r2SCAN meta-GGA run on Ti2N (P42/mnm, No. 136), S trapped at a vacancy of Ti (remark: not checked against measurements; the lowest interstitial has a host atom off its site, which may take a high barrier to reach; in the undisturbed crystal it would dissolve less, bind to vacancies more strongly and perhaps move faster) finished: common logarithm of the vacancy content per matrix atom that puts half of the S in S–vacancy complexes at 100 °C = -18.8, common logarithm of the vacancy content per matrix atom that puts half of the S in S–vacancy complexes at 400 °C = -10.5, common logarithm of the vacancy content per matrix atom that puts half of the S in S–vacancy complexes at 800 °C = -6.7